First-principles data

When an O atom (neighbours Zn at 2.06 Å (which has 4 O), In at 2.20 Å (5 O), In at 2.24 Å (5 O), In at 2.53 Å (6 O), In at 2.54 Å (6 O); 2.89 Å from the defect) at an O vacancy holding one H (charge 0; as H on metal; the missing O was bonded to 2 In, 1 Ga and 1 Zn; nearest metals In at 1.7 Å, In at 1.8 Å, Ga at 2.5 Å, Zn at 2.6 Å and Zn at 3.2 Å) in amorphous mixed oxide of indium, gallium and zinc in the atomic proportions 2:1:3 is calculated with LAK on r2SCAN geometries (remark: a learned potential made the glass; this form is never the stable one in HSE06), the spin-up minus spin-down s-electron count in the atomic PAW sphere is 0.004 electrons and the on-site p spin magnetisation within the PAW radius is 0.053 electrons.

When a free-standing (100) nanofilm (thickness 0.78 nm) of Pt in Fm-3m (4-layer slab at 300 K, current in the [011] direction) is calculated with r2SCAN on rescaled PBEsol geometries (remark: not checked against measurements), the ballistic conductance per unit width for a Fermi level shift of -0.2 eV is 15.5 G₀/nm, the ballistic conductance per unit width for a Fermi level shift of -0.1 eV is 15.7 G₀/nm, the ballistic conductance per unit width for a Fermi level shift of +0.1 eV is 14.4 G₀/nm and the ballistic conductance per unit width for a Fermi level shift of +0.2 eV is 12.6 G₀/nm.

We ran ωB97M-V//r2SCAN+rVV10 on the reaction Mo(CO)6 → Mo(CO)5* + CO (neutral ligand's displacement) on hydroxylated m-HfO2(-111) (2.3 terminal OH nm⁻², 2.3 bridging OH nm⁻²) (lateral cell area of 1.31 nm²) (remark: not checked against measurements; a more strongly bound state lies off this path) and found that its adsorption energy before reaction (negative if bound) is -0.95 eV.

We ran r2SCAN+rVV10 on a substrate-free Hf0.5Zr0.5O2 film 6 cation layers thick, cut parallel to the (001) plane of the monoclinic P21/c crystal (alternating planes of hafnium and zirconium, uptake of 4 H2O per 27 Å² cell on each face) (remark: not checked against measurements; some molecules are loosely bound and turn easily; sensitive to the arrangement of H) and found that its mean Bader charge of H2O bound to no cations (at the face with the higher vacuum level) is 0.00 e, its mean d(cation–H2O) for H2O bonded to 1 cation on the face with higher E_vac is 2.32 Å and its average Bader charge of H2O bonded to 1 cation on the surface with the higher vacuum level is 0.00 e.

We ran r²SCAN on a Ga atom (bonded to 4 O; 3.51 Å from the defect) at interstitial H (charge -1; as a hydroxyl; nearest metals Zn at 2.4 Å, Ga at 2.5 Å, In at 2.5 Å, In at 2.8 Å and Ga at 3.2 Å) in reduced-density amorphous InGaZnO4 (ρ = 5.53 g cm⁻³) (remark: such values missed their lab check; a learned potential made the glass; metals trap two of the electrons, and in HSE06 such forms are almost never as stable as charge +1; includes a lasting rearrangement of the glass) and found that its gallium-71 quadrupolar coupling C_Q is -10.9 MHz and its asymmetry ηQ of the quadrupole coupling tensor is 0.52.

We ran B2GP-PLYP-D3(BJ)//ωB97X-D3(BJ) on gaseous WF5(OiPr) (name: pentafluoro(isopropoxo)tungsten) (remark: not checked against measurements; the ion is at best metastable) and found that its IP_ad is 10.69 eV.

When anatase TiO2 with 1 Ga for Ti and 1 P for Ti in 16 formula units (lowest arrangement found, stress-free, space group P1, the ideal anatase cell's axes a ≤ b) is calculated with r2SCAN+rVV10 (remark: not checked against measurements; includes local shifts around the defects), the mean polar displacement Δ_Ti along a is 0.010 Å, the average b-axis polar displacement of titanium atoms is 0.006 Å and the polar displacement parallel to c averaged over titanium sites is 0.011 Å.

When the reaction CH3C(C)C(C)CHCHCC* + O* → CH2C(C)C(C)CHCHCC* + OH* on Ru(0001) is calculated with RPBE//rev-vdW-DF2, the activation energy relative to the separately adsorbed reactants is 1.45 eV.

We ran r²SCAN on ZrB2 in P6/mmm (AlB2-type structure, in shear on (0001) along [2-1-10], other stresses relaxed) (remark: not checked against measurements; approximate; only a few wavevectors were tested) and found that its ideal strength (true stress, limited by phonon instability) is 41.4 GPa and its γ_eng at first instability is 23.5 %.

When the etch step (*Ge)3GeF + F2(g) → (*Ge)2GeF2 + *GeF (F2 breaking the Ge-Ge back bond) on Ge(111) surface with each topmost Ge atom bonded to one H atom (1.25 nm² slab model) is calculated with r2SCAN+rVV10 (remark: its k-points omit Γ, so the gap may be too wide), the slab HOMO energy vs. vacuum before the reaction step is -4.99 eV, the LUMO level of the slab before the etch step (E_vac = 0) is -3.50 eV, the E_HOMO − E_vac of the slab (after the step, any gaseous product desorbed) is -5.23 eV and the vacuum-aligned lowest unoccupied level of the product slab, free of gaseous products is -3.61 eV.

When InNi2Y2 in P4/mbm (r2SCAN-optimized geometry) is calculated with r²SCAN, the Sharvin conductance per unit area through the (001) plane is 0.508 ×10¹⁵ S/m², the Sharvin conductance per unit area through the (100) plane is 0.411 ×10¹⁵ S/m², the Sharvin conductance per unit area through the (110) plane is 0.452 ×10¹⁵ S/m², the Sharvin conductance per unit area through the (101) plane is 0.523 ×10¹⁵ S/m² and the Sharvin conductance per unit area through the (111) plane is 0.536 ×10¹⁵ S/m².

We ran r2SCAN+SOC on L12 Ag3Mg in Pm-3m (r2SCAN-optimized geometry) and found that its ρ₀λ product (constant mean free path approximation) is 8.62 ×10⁻¹⁶ Ω m².

When an O atom (bonded to 1 H at 0.98 Å, 1 Zn at 2.09 Å and 2 In at 2.23 to 2.26 Å; bonded to the added H; 2.5 Å into the amorphous InGaZnO4 from the interface) at a Ga vacancy with added H (charge -2; 2.9 Å into the amorphous InGaZnO4 from the interface) in a stack of amorphous SiO2 on amorphous InGaZnO4 is calculated with r2SCAN ΔSCF on HSE06 geometries (remark: atoms' shifts narrowly missed their lab check; one small model of the interface; includes a wider rearrangement of the stack), the core-level shift (CLS) of O 1s from its mean binding energy inside the pristine (defect-free) amorphous InGaZnO4 is 0.53 eV.

We ran rev-vdW-DF2 on the band of the Si-O stretch of OH bonded to Si (mixed with the motion of the slab's own bonds; bend of OH bonded to Si; the highest in wavenumber of 3 such; one mode per cell) at the reacting site after the step O-H* + Si(nPr)(OMe)3 → O-Si(nPr)(OMe)2* + MeOH on hydroxylated α-cristobalite SiO2(101) (single silanols, 4.9 OH/nm²) (A_cell = 1.6 nm²) (remark: such values missed their lab check in r2SCAN+rVV10; the product may have lower forms) and found that its harmonic normal-mode frequency is 985 cm-1.

We ran r2SCAN+rVV10 on ferroelectric t-PbTiO3(001) (P4mm) between (001)-oriented platinum plates with no voltage across them (17 cation planes thick, ending in PbO, at -2% biaxial strain, fcc Pt strained to fit the film, abrupt single-domain model, planes counted from the interface that the polarization points away from) (remark: not checked against measurements) and found that its mean QTAIM charge of the cations in cation plane 7 is 1.43 e, its mean QTAIM charge of the cations in cation plane 8 is 2.27 e, its mean QTAIM charge of the cations in cation plane 9 is 1.43 e, its mean QTAIM charge of the cations in cation plane 10 is 2.27 e, its mean QTAIM charge of the cations in cation plane 11 is 1.43 e and its mean QTAIM charge of the cations in cation plane 12 is 2.27 e.

When Mg-doped ZnO (P63mc, 6.25% of Zn sites substituted, 2.6×10²¹ cm⁻³) (without spin-orbit coupling, periodic arrangement of neutral dopant atoms, undoped bulk r2SCAN cell dimensions) is calculated with HSE06 on r2SCAN geometries (remark: not checked against measurements), the change in VBM energy due to doping, with the host atom cores as reference is -0.051 eV, the unfolded spectral weight of the valence band maximum is 94 %, the Mg-projected weight of the valence-band edge is 0.1 %, the ΔE_CBM (doped minus undoped, host cores aligned) is 0.080 eV, the CBM spectral weight is 99 % and the proportion of the CBM wavefunction residing on Mg is 1.3 %.

We ran PBE0-D3(BJ) on r2SCAN+rVV10 geometries on the reaction Si-Si + NH3 → Si-NH2 + H-Si of one molecule with one Si-Si bond in amorphous H12Si108 (a-Si:H, 10 at.% H) (representative site, bond length 2.36 Å, first shell of attacked Si: 4 Si, first shell of leaving Si: 4 Si at 88°, 102°, 111° to the bond) (remark: not checked against measurements; a learned potential made the glass; other bonds change too; some cells of the glass have a lower form) and found that its energy of the pre-reaction complex relative to the gas-phase molecule and the bare glass is 1.07 eV.

When an In atom (bonded to 5 O at 2.08 to 2.25 Å) in amorphous mixed oxide of indium, gallium and zinc in the atomic proportions 10:1:1 (quenched structure 1, no defects) is calculated with r2SCAN with semicore states (remark: such values missed their lab check, which had only other elements; a learned potential made the glass), the ¹¹⁵In NMR quadrupolar coupling parameter C_Q is 253 MHz.

When the aqueous reaction H3PO4 + In(OH)2(OGa(OH)2(H2O))(H2O) → P(O)(OH)2(OIn(OH)2(H2O)) + Ga(OH)3(H2O) (un-ionized molecules at 1 M in pure water, without explicit solvation) is calculated with ωB97M-V/SMD//B3LYP-D4 (remark: checked against only a few measurements), the ΔG at 25 °C is -10.4 kJ mol⁻¹ and the ΔrE (electronic) is -3.1 kJ mol⁻¹.

We ran scalar-relativistic ωB97M-V on the isolated neutral Pd–Tl diatomic system (lowest state found, referenced to the free atoms) (remark: not checked against measurements) and found that its potential energy of interaction with the atoms 0.9 Å apart is 485.5 eV and its potential energy of interaction with the atoms 1 Å apart is 309.1 eV.

We ran PBE0-D3(BJ) on gaseous InMe3(OH2) and found that its total dipole moment is 2.84 D, its energy of the highest occupied molecular orbital is -6.64 eV, its theoretical E_LUMO − E_HOMO is 5.78 eV, its ZPE correction to the electronic energy is 340.1 kJ mol⁻¹, its S°_298 is 449 J/(mol K) and its harmonic wavenumber of the most intense infrared absorption is 358 cm-1.

When Li13Sn5 in P-3m1 (r2SCAN-optimized geometry) is calculated with HSE, the ρ₀λ product along a (constant mean free path approximation) is 21.0 ×10⁻¹⁶ Ω m², the ρλ along the c axis at constant λ is 45.2 ×10⁻¹⁶ Ω m² and the ρλ product (constant mean free path, from the direction-averaged conductivity) is 25.6 ×10⁻¹⁶ Ω m².

We ran r²SCAN on a Zn atom (bonded to 5 O; 3.57 Å from the defect) at an O vacancy (charge 0; the missing O was bonded to 2 Ga and 1 Zn; nearest metals Ga at 1.3 Å, Ga at 1.3 Å, Zn at 3.0 Å, Zn at 3.0 Å and Zn at 3.5 Å) in amorphous mixed oxide of indium, gallium and zinc in the atomic proportions 1:3:6 (remark: such values missed their lab check; a learned potential made the glass; includes a lasting rearrangement of the glass) and found that its ⁶⁷Zn quadrupolar coupling constant C_Q is -24.9 MHz and its asymmetry ηQ of the quadrupole coupling tensor is 0.60.

We ran HISS + transition-state theory with a kT/h prefactor on Si dangling bond back-bonded to two Si and one O near the SiO2/Si(001) interface (1.2 Å into the Si from interface 1, total charge +1, reaction: Si-H → bare Si + H in a nearby bond) (remark: one path at one site in one model; the same calculation in HSE06 missed its lab check) and found that its log10(k_rev/s⁻¹) with zero-point energy correction at 125 °C is 6.1 and its log10(k_rev/s⁻¹) with zero-point energy correction at 400 °C is 9.1.

When the Si–O bond-breaking step in the wet etching of SiO2 (modeled by the SiF3-OSiH3 cluster) by aqueous HO2⁻ with retention of the etchant's O–O bond (explicit solvation by 3 further H2O, 1 mol dm⁻³ etchant, by an associative mechanism) is calculated with LC-ωPBE-D3(BJ)/SMD//B3LYP-D4 (remark: this method missed its lab check; the change with temperature is unreliable), the base-10 logarithm of the per-bond Eyring rate in s⁻¹ at 80 °C and an etchant concentration of 1 mol L⁻¹ is 4.1.

When adsorbed RuH2(PF3) on the Al-terminated (100) surface of RuAl at a preadsorbed Al coverage of 7.4 atoms nm⁻² (lateral cell area: 1.07 nm²) is calculated with rev-vdW-DF2, the minimum adsorbate–surface Ru–Al distance is 2.44 Å, the minimum adsorbate–surface H–Al distance is 1.85 Å, the Ru-P bond length of the adsorbed species is 2.21 Å, the d_max(F-P) within the adsorbate is 1.60 Å and the Ru-H bond length of the adsorbed species is 1.71 Å.

We ran optB88-vdW//r2SCAN+rVV10 on tricarbonyl(trimethylenemethane)ruthenium adsorbed on a full inhibitor layer of (dimethylamino)trimethylsilane (bound by SiMe3(NMe2) → SiC5H14N* + ½ H2; 2.0 per nm²) on bare Mo(110) slab (slab cell with a surface area of 1.54 nm²) (remark: not checked against measurements; it binds more strongly between the inhibitors; its electronic state is in doubt) and found that its adsorption energy for molecular (undissociated) adsorption, negative if favorable is -0.41 eV.

When Gd,Sc-codoped polar orthorhombic (Pca2_1) HfO2 with Gd on 6.25% and Sc on 6.25% of the cation sites and compensating vacancies on 3.12% of the O sites (stress-free, one Hf28Gd2Sc2O62 SQS, monodomain, 1 = long axis, 3 = polarization direction with fluorite as the nonpolar reference) is calculated with r²SCAN (remark: not checked against measurements), the e33 is -1.04 C m⁻², the e31 is -1.22 C m⁻², the e32 is -1.26 C m⁻², the e15 is -0.12 C m⁻² and the e24 is 0.57 C m⁻².

When ZrI2⁻ formation by electron attachment to gas-phase ZrOI2 with loss of a neutral oxygen atom is calculated with ωB97M-V//ωB97X-D3(BJ) (remark: not checked against measurements; a ground state's spin is unsure), the Eth (thermochemical, 0 K) is 5.82 eV.

When (Al, F) co-doped rutile TiO2 with 1 Al replacing Ti and 1 F replacing O in 8 formula units (lowest-energy config. found, (110) film, 0% biaxial strain, SG Cm, ideal rutile axes a ≤ b, single-domain, 0 K, const. strain) is calculated with GGA-PBEsol (remark: the same calculation in r2SCAN+rVV10 missed its lab check; the cell is polar, so this may be a frozen ferroelectric's response; undoped rutile TiO2 comes out much too soft), the directionally averaged static relative permittivity εr is 112, the static out-of-plane permittivity is 86.7, the a-axis static dielectric constant is 84.0, the b-axis static k value is 84.0 and the static k value in the c direction is 169.

We ran RPBE//rev-vdW-DF2 on the surface reaction CH3CH_ads → CH3C_ads + H_ads on single-crystal Ir(111) (remark: the saddle is mainly another motion than the bond's breaking) and found that its activation barrier relative to the adsorbed reactant is 0.00 eV.

We ran ωB97M-V//ωB97X-D3(BJ) on gaseous Hf(SMe)4 (name: tetrakis(methanethiolato)hafnium) and found that its Hf 5d character of the excess-electron orbital in the relaxed anion is 79 %, its C 2p character of the excess-electron orbital in the relaxed anion is 7 %, its excess-electron orbital weight outside the occupied free-atom shells (relaxed anion) is 8 % and its rms radius of the anion orbital holding the extra electron after geometry relaxation is 1.9 Å.